First-principles data

[DFT-PBE] lutetium nickel borocarbide (I4/mmm, #139), biaxially strained by -0.5% in the (110) plane: strain normal to the (110) plane = 0.315 %
[DFT (LDA)] ordered Hf0.75Zr0.25O2 (P-4m2, #115), biaxially strained by +0.8% in the (110) plane: strain normal to the (110) plane = -0.332 %
[DFT-PBEsol] ordered Ba0.5Sr0.5HfO3 (P4/mmm, #123), biaxially strained by -3% in the (110) plane: strain normal to the (110) plane = 2.079 %
[DFT-PBEsol] ordered Sc0.5Al0.5N (P4/mmm, #123), biaxially strained by +1.6% in the (110) plane: strain normal to the (110) plane = -0.934 %
[DFT-PBE] niobium zirconium oxide (NbZrO4) (P-4m2, #115), biaxially strained by -0.5% in the (110) plane: strain normal to the (110) plane = 0.280 %
[DFT-PBEsol] sodium silver chloride (NaAgCl2) (P4/mmm, #123), biaxially strained by +0.8% in the (110) plane: strain normal to the (110) plane = -0.640 %
[DFT-PBEsol] ordered KTa0.5Nb0.5O3 (P4/mmm, #123), biaxially strained by +0.5% in the (110) plane: strain normal to the (110) plane = -0.331 %
[DFT-PBEsol] rutile VO2 (P42/mnm), +1.5% biaxial strain in the (110) plane: strain normal to the (110) plane = -0.548 %
[DFT-PBEsol] titanium vanadium oxide (TiVO4) (I-4m2, #119), biaxially strained by -2% in the (110) plane: strain normal to the (110) plane = 2.069 %
[DFT-PBE] gallium scandium aluminum nitride (GaSc4Al2N7) (I4mm, #107), biaxially strained by +0.75% in the (110) plane: strain normal to the (110) plane = -0.509 %
[DFT-PBE] ordered BaZr0.5Ti0.5O3 (P4/mmm, #123), biaxially strained by -1.6% in the (110) plane: strain normal to the (110) plane = 1.078 %
[DFT-PBEsol] ordered HgS0.5Te0.25Se0.25 (P-4m2, #115), biaxially strained by +3.6% in the (110) plane: strain normal to the (110) plane = -5.497 %